Calculated properties

formula & symmetry & case & functional & result \\
\hline
VGe & P2$_1$3 & - & PBEsol & mean density of states in a window of roughly ±0.2 eV centred on E$_F$ 0.533 states/eV per atom; G$_{VRH}$ 85.75 GPa; VRH Young's modulus 220.5 GPa; second-order elastic constant C$_{11}$ 303.7 GPa; second-order elastic constant C$_{12}$ 105.6 GPa; second-order elastic constant C$_{44}$ 77.88 GPa \\
Zr$_2$RuGe$_2$ & P4/mbm & - & PBEsol & mean density of states in a window of roughly ±0.2 eV centred on E$_F$ 0.342 states/eV per atom; G$_{VRH}$ 82.32 GPa; VRH Young's modulus 212.6 GPa; second-order elastic constant C$_{11}$ 247.0 GPa; second-order elastic constant C$_{12}$ 169.6 GPa; second-order elastic constant C$_{13}$ 114.6 GPa \\
CdGe$_2$ & R$\bar{3}$m & on the lattice of MgGe2 & r²SCAN & mean density of states in a window of roughly ±0.2 eV centred on E$_F$ 0.273 states/eV per atom; mean magnitude of the group velocity on the Fermi surface 10.58 10⁵ m/s; G$_{VRH}$ 24.53 GPa; VRH Young's modulus 66.78 GPa; second-order elastic constant C$_{11}$ 120.0 GPa; second-order elastic constant C$_{12}$ 48.67 GPa \\
PbZn$_4$Se$_5$ & I4/mmm & - & LDA & mean density of states in a window of roughly ±0.2 eV centred on E$_F$ 0.190 states/eV per atom \\